{"compound": "FeRu3Al4", "space_group": "P4/mmm", "system": "lattice parameters set to FeNi3Al4 values", "method": "HSE", "density of states within about 0.2 eV of the Fermi energy [states/eV per atom]": 0.250, "spin polarisation of the electronic states near the Fermi level [%]": 0.10, "maximum local spin moment [μ_B]": 2.453}
{"compound": "Ti3CuAl2", "space_group": "P2/m", "method": "r²SCAN", "density of states within about 0.2 eV of the Fermi energy [states/eV per atom]": 0.969, "free-carrier plasma energy averaged over all directions [eV]": 3.874, "direction-averaged ρλ [10⁻¹⁶ Ω m²]": 10.35}
{"compound": "Sr3Bi2 (tristrontium dibismuthide)", "space_group": "P-3m1", "method": "HSE03", "calculated electronic band gap [eV]": 0.58}
{"compound": "Cs2LiAlCl6", "space_group": "Fm-3m", "system": "external pressure of 1.5 GPa", "method": "r²SCAN", "remark": "without LO-TO splitting", "highest phonon wavenumber at q = 0 (without LO–TO splitting) [1/cm]": 341}
{"compound": "TaNi2", "space_group": "Fd-3m", "method": "OFR2", "density of states within about 0.2 eV of the Fermi energy [states/eV per atom]": 1.433}
{"compound": "HgZn4Te5", "space_group": "P3m1", "method": "GGA-PBEsol", "lowest ω_opt(Γ) (< 0 if imaginary) [1/cm]": 14.22}
{"compound": "Ba2IrZnO6", "space_group": "Fm-3m", "system": "biaxially strained by -2% in the (001) plane", "method": "r²SCAN", "remark": "not the ground state", "maximum local spin moment [μ_B]": 1.302, "total energy per atom referenced to zero strain [meV/atom]": 6.673, "average in-plane stress (σ_xx + σ_yy)/2 (tensile > 0) [GPa]": -4.258}
{"compound": "Zr2CuSn", "space_group": "P4/mmm", "method": "r²SCAN", "density of states within about 0.2 eV of the Fermi energy [states/eV per atom]": 0.769, "average Fermi velocity [10⁵ m/s]": 3.681, "free-carrier plasma energy averaged over all directions [eV]": 4.445, "ab-plane unscreened plasma frequency [eV]": 4.664, "ω_p ∥ c [eV]": 3.972, "direction-averaged ρλ [10⁻¹⁶ Ω m²]": 11.20}
{"compound": "SrAc2S2H4", "space_group": "I4/mmm", "method": "SOGGA", "remark": "without LO-TO splitting", "highest phonon wavenumber at q = 0 (without LO–TO splitting) [1/cm]": 1001}
{"compound": "FeCo3Pt2", "space_group": "P2/m", "method": "r²SCAN", "density of states within about 0.2 eV of the Fermi energy [states/eV per atom]": 0.729, "spin polarisation of the electronic states near the Fermi level [%]": -66.02, "maximum local spin moment [μ_B]": 3.075}
{"compound": "RaBaSe2", "space_group": "R-3m", "system": "lattice parameters set to RaSrSe2 values", "method": "SOGGA", "calculated electronic band gap [eV]": 1.73}
{"compound": "FeTaSe3", "space_group": "P21/m", "method": "HSE06+D3(BJ)", "remark": "not the ground state", "density of states within about 0.4 eV of the Fermi energy [states/eV per atom]": 0.146, "spin polarisation of the electronic states near the Fermi level [%]": -43.31, "maximum local spin moment [μ_B]": 3.155}
{"compound": "EuIr3B2", "space_group": "P6/mmm", "method": "PBEsol+SOC", "total magnetic moment per atom [μB per atom]": 1.10}
{"compound": "Ag2SnS2Te", "space_group": "Imm2", "method": "HSE", "calculated E_g (direct) [eV]": 0.933, "hole eff. mass (directional harmonic avg.) [m_e]": 0.271}
{"compound": "ordered BeCd0.25Zn0.75Te2", "space_group": "P3m1", "method": "PET-MAD-S 1.6 (machine-learned potential)", "C44 [GPa]": 23.33, "Poisson's ratio (Voigt–Reuss–Hill average)": 0.265, "longitudinal sound speed in the polycrystalline material [km/s]": 3.980, "polycrystalline transverse sound velocity [km/s]": 2.250, "Θ_D (elastic) [K]": 250.3}
{"compound": "Al2Se5", "space_group": "I4/m", "method": "PET-MAD-S 1.6 (machine-learned potential)", "bulk modulus B [GPa]": 25}
{"compound": "Ca2Ag3Au3Ga4", "space_group": "Imm2", "method": "r2SCAN+SOC", "density of states within about 0.4 eV of the Fermi energy [states/eV per atom]": 0.314, "energy relative to the composition-weighted average of CaAg3Ga2 and CaAu3Ga2 in their Cmmm forms [meV/atom]": -25.87}
{"compound": "RbScTe2", "space_group": "P63/mmc", "system": "+1.6% biaxial strain in the (0001) plane", "method": "LDA", "calculated E_g (direct) [eV]": 1.307}
{"compound": "Hf2SnS2Se4", "space_group": "P3m1", "system": "biaxially strained by +1.5% in the (0001) plane", "method": "optB88-vdW", "total energy per atom referenced to zero strain [meV/atom]": 4.856, "average in-plane stress (σ_xx + σ_yy)/2 (tensile > 0) [GPa]": 2.037}
{"compound": "CaAg2GeS4", "space_group": "I222", "system": "+1.5% strain applied along the [100] axis", "method": "HSE", "calculated E_g (direct) [eV]": 1.722}
{"compound": "CdZn6S7", "space_group": "R3m", "method": "r²SCAN", "electron effective mass [m_e]": 0.20}
{"compound": "Hf2PTe2", "space_group": "R-3m", "system": "lattice parameters set to Hf2PSe2 values", "method": "optB88-vdW", "density of states within about 0.2 eV of the Fermi energy [states/eV per atom]": 0.346}
{"compound": "WReS3Se", "space_group": "P3m1", "method": "vdW-DF3-opt1", "ΔE_f [eV per atom]": -0.64}
{"compound": "Ir2NiCoAl4", "space_group": "Cmmm", "method": "r²SCAN", "crystallographic density D_x [g/cm3]": 10.13, "⟨d_NN⟩ [angstrom]": 2.505, "length of lattice vector a [angstrom]": 5.897, "length of lattice vector b [angstrom]": 11.54, "c lattice constant [angstrom]": 2.939, "average nearest-neighbor distance at the 8-coordinate Co site [angstrom]": 2.478}